Calculated properties

CsCuTcBr$_6$ [P312, No. 149]; r2SCAN+rVV10; enthalpy of formation -0.83 eV atom⁻¹
η-carbide Mo$_6$Co$_6$C; r2SCAN; enthalpy of formation 0.00 eV atom⁻¹
RbGdSiS$_4$ [Pnma, No. 62]; r2SCAN+rVV10; enthalpy of formation -1.65 eV atom⁻¹
NiPdCu$_2$ [P4/mmm, No. 123]; r2SCAN; enthalpy of formation 0.00 eV atom⁻¹
tau-boride Ni$_{20}$AlB$_{14}$; r2SCAN; enthalpy of formation -0.28 eV atom⁻¹
C10H20MoN2O2 [P-1]; r2SCAN+rVV10; enthalpy of formation -0.29 eV atom⁻¹
Zr$_4$CuZn [P4/mmm, No. 123]; r2SCAN; enthalpy of formation -0.16 eV atom⁻¹
WCr$_4$Ga [F$\bar{4}$3m, No. 216]; r2SCAN; enthalpy of formation 0.24 eV atom⁻¹
C$_{20}$H$_8$F$_6$O$_6$ [P$\bar{1}$, No. 2]; r2SCAN+rVV10; enthalpy of formation -0.44 eV atom⁻¹
RbCuPaSe$_3$ [Cmcm, No. 63]; r2SCAN+rVV10; enthalpy of formation -1.37 eV atom⁻¹
La$_2$Ni$_2$ZnGa$_3$ [Cmmm, No. 65]; r2SCAN; enthalpy of formation -0.61 eV atom⁻¹
CmBr$_3$ [Cmcm, No. 63]; r2SCAN+rVV10; enthalpy of formation -2.06 eV atom⁻¹
TaPt5 [C2/m]; r2SCAN; enthalpy of formation -0.57 eV atom⁻¹
La2Rh3Sn5 [Cmc21]; r2SCAN; enthalpy of formation -0.78 eV atom⁻¹
Cs$_6$VP$_4$ [P6$_3$mc, No. 186]; r2SCAN+rVV10; enthalpy of formation -0.54 eV atom⁻¹
Sr$_2$LuReO$_6$ [P$\bar{1}$, No. 2]; r2SCAN; enthalpy of formation -2.91 eV atom⁻¹
HfNb3C4 [Cmmm]; r2SCAN; enthalpy of formation -0.76 eV atom⁻¹
Ce$_2$GdPt$_3$Pb$_3$ [Amm2, No. 38]; r2SCAN; enthalpy of formation -0.94 eV atom⁻¹
Ba$_2$CeTcO$_6$ [Fm$\bar{3}$m, No. 225]; r2SCAN; enthalpy of formation -2.94 eV atom⁻¹
Ag$_5$Rh$_2$F$_{12}$ [C2/m, No. 12]; r2SCAN; enthalpy of formation -1.45 eV atom⁻¹
Nb2Pd3Cu [P4/mmm]; r2SCAN; enthalpy of formation -0.26 eV atom⁻¹
Cs$_2$Sn$_2$O$_3$ [Pnma, No. 62]; r2SCAN+rVV10; enthalpy of formation -1.63 eV atom⁻¹
KNbS$_3$ [P2$_1$/m, No. 11]; r2SCAN+rVV10; enthalpy of formation -1.26 eV atom⁻¹
Fr3RbNa2Bi2 [P3m1]; r2SCAN+rVV10; enthalpy of formation -0.48 eV atom⁻¹